Calculated properties

- hexagonal Sc3RhPtGa3Ge (No. 174): r2SCAN states at Fermi level with spin-orbit coupling 0.41 per eV per atom